First-principles data

fluorinated monoclinic HfO2(-111) surface at a F coverage of 18.3 nm⁻², ligand transfer F* + HI → I* + HF, which hands I to a top Hf atom (originally bonded to 5 F and 3 O), lateral cell area of 1.31 nm² by RPBE//r2SCAN+rVV10 (remark: not checked against measurements; the starting site has a lower form; the surface is metastable, as it has a lower form) -> adsorption energy before reaction (negative if bound) 0.28 eV, reaction energy (from the separated reactants to the separated products) 0.86 eV, reaction energy (from the separated reactants to the adsorbed products, before desorption) 1.40 eV, desorption energy of the gaseous product -0.54 eV
pristine ruthenium (0001) substrate, C atom (bonded to O and Co, and to 3 Ru of the surface; one of 2 alike) of intact adsorbed CoCp(CO)2, surface concentration Γ = 0.99 nm⁻² by PBEsol ΔSCF on r2SCAN+rVV10 geometries (remark: its lab check passed, but had no case like this; at best metastable, as a reacted form is lower) -> core-level C 1s binding energy (from the Fermi level, calibrated to one measured line) 285.48 eV
wurtzite GaN, Sb replacing Ga, N↑ − N↓ equivalent to 0 μB at q = +2 and 1 μB at q = +1 by r2SCAN (remark: such values missed their lab check) -> relaxation energy (charge +2, from the geometry of charge +1) 0.72 eV, Huang Rhys factor (charge +2, from the geometry of charge +1) 10, effective phonon energy (charge +2, along the +2/+1 configuration coordinate) 67 meV, effective phonon energy (charge +1, along the +2/+1 configuration coordinate) 53 meV, emission width at 0 K (hole capture at charge +1) 0.53 eV
zinc-blende GaP (F-43m), interstitial H, in its lowest form at each charge by r2SCAN (remark: not checked against measurements) -> lowest principal value of the elastic dipole (positive if it expands the crystal) (charge -1, Fermi level at the valence band top) -0.1 eV, middle principal value of the elastic dipole (positive if it expands the crystal) (charge -1, Fermi level at the valence band top) 2.0 eV, highest principal value of the elastic dipole (positive if it expands the crystal) (charge -1, Fermi level at the valence band top) 2.0 eV
pseudomorphic Zr on single-layer WS2 by r2SCAN+rVV10 (remark: this method missed its lab check on wetting) -> energy per atom to add monolayer 1 from the unstrained bulk metal (negative if it wets) 1.00 eV, energy per atom to add monolayer 2 from the unstrained bulk metal -0.16 eV, energy per atom to add monolayer 3 from the unstrained bulk metal 0.07 eV, change in surface energy from the first monolayer, against the bulk metal 1.84 J/m², binding energy per atom of the first monolayer against free atoms (positive if bound) 4.96 eV
O in place of one Si atom 2.7 Å below the Si-terminated hexagonal MoSi2(10-11) surface, O moves off-site on relaxation by rev-vdW-DF2 (remark: this method missed its lab check on pure metals; metastable, as the impurity lies lower away from the site) -> substitution energy (O taken from gaseous H2O minus H2, Si returned to solid Si) 2.10 eV, segregation energy (from the like site 4.5 Å deep, negative if this site is favored) -0.83 eV
clean CoSi2(111) surface with Si–Co–Si trilayer termination, surface Si atom (bonded to 3 Co and 3 Si, and to Cl of the adsorbate; level with the adsorbate-free surface's top heavy atom) beside reacted SiH3Cl (split into SiH3 (on Co and Si) and Cl (on Co and Si)), surface concentration Γ = 0.91 nm⁻² by RPBE ΔSCF on r2SCAN+rVV10 geometries (remark: its lab check passed, but had no case like this; other products may be lower) -> core-level Si 2p3/2 binding energy (from the Fermi level, calibrated to one measured line) 99.70 eV, core-level Si 2p3/2 binding-energy shift (relative to the substrate's own line) 0.20 eV
methylated amorphous SiO2 (a model of SiOCH), with 2.8 Si-CH3 and 1.4 OH per nm², carrying the product of O-H* + RuCp2 → O-Ru(C5H5)* + CpH, reaction Ru(C5H5)* + H2 → RuH* + CpH, lateral cell area: 1.45 nm² by r2SCAN+rVV10 (remark: not checked against measurements; one patch of a glass that a learned potential made; the slab may have a lower form) -> reaction energy (from the separated reactants to the adsorbed products) -0.14 eV, reaction energy (from the separated reactants to the separated products) 2.90 eV, desorption energy of the gaseous product 3.04 eV
transition state of the gas-phase ligand exchange Rh(MeCp)(chd) + AlH3 → RhH(chd) + AlH2(MeCp), singlet path, step 1 of 2; chd: 1,3-cyclohexadiene by ωB97X-D3(BJ) -> Al-C distance (bond that the reaction forms) 2.24 Å, Al-C Mayer bond order (bond that the reaction forms) 0.50
amorphous 4:2:3 indium-gallium-zinc oxide, O atom (bonded to 4 In; 3.95 Å from the defect) at interstitial H (charge +1; as a hydroxyl; nearest metals Zn at 2.4 Å, Zn at 2.5 Å, Ga at 2.6 Å, In at 2.7 Å and In at 2.8 Å) by r2SCAN (remark: such values missed their lab check; a learned potential made the glass) -> quadrupole coupling C_Q of ¹⁷O -2.34 MHz, field-gradient asymmetry η 0.52
GeAsSe (Pnna), Ru in an interstitial position by DD-RSH-CAM (remark: a lower state may be missing; less sure for a partly filled d or f shell; this method missed its lab check) -> transition level above valence band (-1/-2) 2.14 eV, transition level below conduction band (-1/-2) 0.34 eV
β-Si3N4 (P6_3/m), pair made of O replacing N and C replacing Si, charge -1, on the N site with 3 Si at 1.73 to 1.74 Å, atom: O with 2 Si at 1.63 to 1.64 Å, part of the defect by HSE06 ΔSCF on r2SCAN geometries (remark: such values missed their lab check) -> core-level O 1s binding-energy shift (relative to O on N's site at charge +1) -2.56 eV
reaction NiCp(NO)(g) + 3 H2(g) → Ni(s) + CpH(g) + NH3(g) + H2O(g) by r2SCAN+rVV10//rev-vdW-DF2 (remark: this method missed its lab check, putting depositions too far uphill) -> electronic reaction energy -3.63 eV, reaction free energy with each gas at 1 bar (200 °C) -2.75 eV, reaction free energy with each gas at 1 bar (300 °C) -2.67 eV, reaction free energy with each gas at 1 bar (400 °C) -2.59 eV
Cl_O defect in amorphous Ga2O3, at an O site with original Ga–O bond lengths of 1.81, 1.89 and 1.90 Å, EF at the CBM, referenced to ½Cl2 and ½O2 by HISS (remark: a learned potential made the glass; not checked against measurements; one site in one model) -> formation energy (charge +1) 3.94 eV
substitutional W on Al sites at the θ-CuAl2 (101)[010] symmetric tilt boundary, 1.08 solute atoms/nm² by PBEsol (remark: not checked against measurements; a lower structure of the clean boundary exists) -> segregation energy from the same sort of site in bulk CuAl2 (negative if bound) (most stable site) -0.14 eV
Ge-H bond scission by HF in GeH(GeH3)2-H (a Ge model cluster) in water, 3 more waters included explicitly, 1 mol dm⁻³ etchant, proceeds directly with no adduct by PBE0-D3(BJ)/SMD//B3LYP-D4 (remark: this method missed its lab check) -> Gibbs energy of the reactant complex relative to the separated reactants (25 °C) 27.8 kJ/mol, Gibbs energy of the transition state relative to the separated reactants (Ge-F forms, Ge-H breaks and 4 H transfers, 25 °C) 141.1 kJ/mol, Gibbs energy of the product complex relative to the separated reactants (25 °C) 29.2 kJ/mol